Simulation summary

| crystal | symmetry | case | functional | result |
|---|---|---|---|---|
| tetragonal AuGaMg2Sr | I4mm | (100) face, slab thickness = 4.4 Å | HSE06 | work function 2.89 eV |
| rhombohedral AgNO3 | R-3c | neutral nitrogen vacancy (VN), 30-atom simulation cell | PBEsol | net spin moment of the cell 1 μB; largest spin moment on one atom 0.228 μB |